Simulation summary

Si-O bond breaking by HF(aq) in SiO$_{2}$ modeled as a Si(OH)$_{3}$-OSi(OH)$_{3}$ cluster, 6 additional explicit water molecules, 1 M etchant, associative mechanism | LC-ωPBE-D3(BJ)/SMD//B3LYP-D4 (remark: this method missed its lab check) | Gibbs energy barrier at 25 °C (largest rise from the reactants or any minimum reached first) 50.9 kJ/mol | log10 of the Eyring rate per bond in s⁻¹ (25 °C, 1 mol/L of etchant) 3.9
CH$_{3}$OH(ads) → CH$_{2}$OH(ads) + H(ads) on Mo(321) at a C$_{6}$H$_{6}$ precoverage of 1.2 nm⁻², surface cell area 1.67 nm² | optB88-vdW//rev-vdW-DF2 (remark: the same calculation in rev-vdW-DF2 missed its lab check on clean surfaces' barriers) | activation barrier from the adsorbed reactant 0.74 eV | reverse activation barrier from the separately adsorbed products 1.30 eV